DFT results

aqueous cleavage of the Si-O bond of the silicon oxynitride cluster model Si(NH2)3-OSiH3 by F⁻ with NH4⁺, 1 M pre-complexed etchant, +3 explicit H2O, associative route
functional: B3LYP-D4/C-PCM
remark: this method missed its lab check; probably overstates the barrier, as another protonated group would leave first
Gibbs free energy increase at 25 °C between the two points that define the ωB97M-V barrier: 50.9 kJ mol⁻¹

the gas-phase addition MoOCl4 + HCOOH → Mo(HCOO)(OH)Cl4
functional: ωB97M-V//ωB97X-D3(BJ)
Eckart tunneling correction factor for the highest transition state at 100 °C: 1
Eckart tunneling correction factor for the highest transition state at 200 °C: 1
Eckart tunneling correction factor for the highest transition state at 300 °C: 1
Eckart tunneling correction factor for the highest transition state at 400 °C: 1

amorphous ternary oxide containing gallium and zinc in a mole ratio of 2 to 1, O atom (bonded to 2 Ga and 1 Zn at 1.81 to 1.95 Å), pristine, quenched model 4
functional: HSE06 on r²SCAN geometries
remark: such values missed their lab check; a learned potential made the glass
¹⁷O quadrupole coupling C_Q (eQV_zz/h): 6.55 MHz

the reaction cyclo[CH(SiCl3)CHCHCHCH]* → cyclo[CH(SiCl2)CHCHCHCH]* + Cl* on Si-terminated HfSi(210) (axes b < c < a)
functional: RPBE//rev-vdW-DF2
transition-state energy referenced to the vapour-phase reactant: 1.03 eV

HfSiO4 (space group I41/amd), manganese substituting for hafnium (MnHf), charge +2, spin 5/2, about Cs symmetry, nucleus: Si with 4 O at 1.60 to 1.64 Å, 3.51 Å from the atom with the most spin
functional: r²SCAN on HSE06 geometries
atomic spin population (Voronoi partitioning): -0.016 electrons

MoSi2, (3 3 -2) surface, C11b structure, unreconstructed, vicinal to (110), lowest-energy edge termination in PBEsol at midway chemical potentials, whose least coordinated atom is Si with 5 neighbours, with 1 more Si atom per period than the crystal and its terraces would have
functional: r²SCAN+rVV10 on rescaled PBEsol geometries
remark: not checked against measurements
surface energy γ (chemical potentials midway between the pure elements' limits): 2.6 J m⁻²

amorphous Ta2O5 with a surface OH density of 4.7 nm⁻², C atom (bonded to 3 H and Si; one of 3 alike) of intact adsorbed SiMe3(NMe2), at a coverage of 0.79/nm²
functional: HSE06 ΔSCF on r²SCAN+rVV10 geometries
remark: not checked against measurements; one small patch, and a learned potential made the glass; the surface is metastable, as it has a lower form; at best metastable, as a reacted form is lower
C 1s core-electron binding energy (CEBE) relative to that of C with 3 H and one Si as bonded neighbours in the free Me3SiNMe2 molecule: -0.92 eV

Be-doped polar orthorhombic ZrO2 (Pca2₁) with Be on 3.12% of cation sites and charge-compensating vacancies on 1.56% of O sites, coherent with the (111) plane of the polar phase at 0% biaxial strain, in its own most stable orientation, one SQS supercell (Zr31BeO63)
functional: HSE06 on r²SCAN+rVV10 geometries
remark: not checked against measurements
calculated band gap Eg (counting any defect levels): 5.2 eV

rs-Al0.75Sc0.25N with 8.33 cation% Ca and 8.33 cation% Hf, zero stress, one Al28Sc12Hf4Ca4N48 special quasirandom structure (SQS)
functional: r²SCAN+rVV10
effective coordination number of Al: 5.5
d_mean(Al), bond length: 2.070 Å
effective coordination number of Sc: 5.8
d_mean(Sc), bond length: 2.190 Å
effective coordination number of Ca: 5.8
d_mean(Ca), bond length: 2.297 Å

the gas-phase abstraction Cu(P(CH3)3)(acac) + Cl → Cu(P(CH2)(CH3)2)(acac) + HCl, acac: acetylacetonate
functional: ωB97M-V//ωB97X-D3(BJ)
remark: this method missed its lab check on activation energies; the saddle lies below the separated products
activation enthalpy at 298 K relative to the separated reactants on the doublet surface: -25.7 kJ mol⁻¹

Si substituting for Mo at the coincidence interface of tetragonal MoSi2(110) with Si-terminated 3C-SiC(111), substituting for Mo 1.2 Å from the interface plane, one antisite atom per 0.71 nm², matched at 4:9 surface cells, rotated by 0.1°, SiC strained by -2% and -2.3%
functional: r2SCAN
remark: not checked against measurements; an idealized interface, with no sites tried inside the SiC
segregation energy relative to a substitutional site in bulk MoSi2 (negative = favorable segregation): -2.76 eV

diamond cubic Si (space group Fd-3m), germanium-platinum pair (GeSi–PtSi), net magnetization 1 μB (q = +1), 0 μB (q = 0)
functional: DD-r²SCAN
remark: the spin is unsure; the pair isn't bound at some charges; the carrier changes its orbital on the way; from an extrapolated curve; such barriers missed their lab check, and real ones can be far lower
classical hole trapping barrier from configuration-coordinate potential energy curves, defect charge 0 before capture: 0.14 eV

amorphous Si2N2O with NH2, OH and NH surface densities of 1.7, 3.4 and 3.4 nm⁻², respectively, etch step (*N)(*O)2SiF + HF(g) → (*N)(*O)SiF2 + *OH (HF breaking the Si-O back bond), Si bound before reaction to one F (1.59 Å), two O (1.62 and 1.62 Å) and one N (1.70 Å), of which the 1.62 Å bond breaks, 1.18 nm² in-plane cell
functional: HSE06-D3(BJ)//r²SCAN+rVV10
remark: one patch of a glass that a learned potential made; one site of one small amorphous model; the surface is metastable, as it has a lower form
calculated initial thin-slab band gap including surface states: 5.27 eV
highest occupied level of the slab relative to the vacuum level before reaction: -6.69 eV
lowest unoccupied level of the slab relative to the vacuum level before reaction: -1.42 eV
calculated Eg of the thin slab at the TS, surface states included: 5.32 eV

Ge (space group Fd-3m), Al substituting for Ge at the Lomer dislocation, Burgers vector 1/2⟨110⟩, line along ⟨110⟩, glide plane (001), core structure: 5/7 ring, one defect per 16.1 Å of line
functional: HSE06 on r²SCAN geometries
remark: the same calculation in r2SCAN missed its lab check in Si; an electronic state is unsure; the crystal between the cell's cores is strongly sheared
binding energy to the dislocation (positive = attractive) at a Fermi level 0.05 eV above the VBM: 0.63 eV
binding energy to the dislocation (positive = attractive) at a Fermi level 0.14 eV above the VBM: 0.63 eV

bare Al(111), F atom (bonded to Al of the surface; one of 2 alike) of reacted MoF6 (split into F4Mo (on Al) and 2 × F (on Al)), coverage 0.91 per nm²
functional: r²SCAN+rVV10
remark: other products may be lower
F(adsorbate)-Al(surface) bond distance: 1.68 Å
height above the topmost non-hydrogen atom of the adsorbate-free surface: 2.0 Å

monoclinic (P21/c) HfO2 with Y on 9.38% of the cation sites and V on 9.38% of the cation sites, stress-free, one quasi-random Hf26Y3V3O64 cell
functional: HSE06
remark: not checked against measurements
calculated band gap Eg (counting any defect levels): 3.6 eV

Ni/Si-terminated NiSi(010) with one Ni atom 5.0 Å below the surface replaced by I, cell edges b₀ < a₀ < c₀
functional: rev-vdW-DF2
remark: metastable, as a structure with a displaced host atom lies lower
height of I relative to the top atomic plane of the clean surface: -4.76 Å
displacement Δr of I from its nominal lattice site: 0.57 Å
shortest d(I–Ni): 2.43 Å
shortest d(I–Si): 2.64 Å
q_Bader(I): -0.27 e
maximum relaxation distance of any host atom: 1.12 Å

alpha-quartz SiO2, aluminum-germanium pair (AlSi–GeSi), spin-polarized, total moment 2 μB at charge state +1 and 1 μB at charge state 0, not the lowest-energy structure but a metastable one at charge state +1
functional: HSE06
remark: the pair isn't bound at some charges; such energies were too low in their lab check
vertical optical emission energy, conduction band to defect, charge +1 before capture: 6.77 eV
optical ionization energy (vertical) for hole detrapping from charge +1: 1.06 eV

bilayer MoSSe in AbA/AbA stacking with the S planes facing (bottom layer Se-Mo-S, top layer S-Mo-Se, read upward), εxx = εyy = +4%, atomic planes listed from the bottom, A/B/C for anions and a/b/c for cations
functional: optB86b-vdW
remark: not checked against measurements; sensitive to the choice of valence shells
energy measured from that of the AbA BcB registry: 87.43 meV per unit cell
van der Waals gap (distance between facing atomic planes): 3.611 Å

4H-SiC (space group P63mc), oxygen-titanium pair (OC–TiSi), 4H polytype, charge -1, spin 1/2, on the hexagonal site of C and the quasi-cubic site of Si, about Cs symmetry, nucleus: Ti with 1 O at 2.04 Å, 3 C at 2.07 to 2.30 Å and 1 Si at 2.61 Å, part of the defect and with the most spin
functional: DD-PBE0 on HSE06 geometries
remark: transition-metal guests' couplings missed their lab check; the orbital term is left out, and may be large
⁴⁷Ti anisotropic hyperfine coupling b (A∥ = a + 2b): 11.5 MHz

reaction chd* → cyclo[CH2CHCHCHCHCH]* + H* on Rh(111) precovered with 7.9 CO per nm², 1.01 nm² cell, chd: 1,3-cyclohexadiene
functional: harmonic transition-state theory on r²SCAN+rVV10//rev-vdW-DF2
remark: the same calculation in rev-vdW-DF2 missed its lab check on clean surfaces' barriers; any barrier to entering the layer is left out; the slab's lower magnetic state isn't used
log10(reaction probability per collision from the gas) at 300 °C, site blocking by the layer ignored: 0.0

initially bare monoclinic HfO2(-111), then modified (added HBr: 6.9 per nm²), recoil ejection of HBr from the surface, kick along the outward normal to the group HBr as a whole, which has no covalent bonds to the surface and whose Br is outermost, 1.31 nm² cell at 0 K, one trajectory after a recoil of 0.3131 eV
functional: r²SCAN molecular dynamics
Δz of HBr at 61.3 fs: 0.510 Å
Δz of HBr at 131.8 fs: 1.00 Å
Δz of HBr at 220.3 fs: 1.50 Å

N at the Σ7 (111) twist grain boundary in fcc Cu, interstitial, 0.86 solute atoms per nm²
functional: r2SCAN
remark: the solute changed the boundary's structure
closest N-Cu approach: 1.95 Å
net atomic charge of the N solute from Bader analysis: -1.22 e
normal expansion relative to the clean grain boundary: 0.03 Å

the gas-phase dissociative electron attachment e⁻ + La(NH2)(OEt)2 → La(NH2)(OEt) + OEt⁻
functional: B2GP-PLYP-D3(BJ)//ωB97X-D3(BJ)
remark: not checked against measurements
thermochemical onset at 0 K: 3.07 eV